Simulation summary

Si₀.₈La₀.₂O₁.₉ on 4H-SiC | r2SCAN with hybrid band edges (remark: a learned potential made the glass; this method failed a lab check: barrier for electrons) | conduction band offset (insulator relative to the semiconductor): 2.446 eV
Si (100)–RhTe₂ interface | r2SCAN with HSE06 band edges (remark: this method failed its lab check) | electron Schottky barrier: 0.72 eV | hole Schottky barrier: 0.40 eV
Pb (111)/SiO₂ (0001) (quartz structure) interface | r2SCAN+rVV10 with HSE06 band edges | electron Schottky barrier: 1.98 eV
single-layer SnO contacted by TiSe₂ | r2SCAN+rVV10 with HSE06 band edges (remark: this method failed a lab check: a barrier's change between two contacts, against spectra) | electron Schottky barrier: 2.988 eV | hole Schottky barrier: 1.00 eV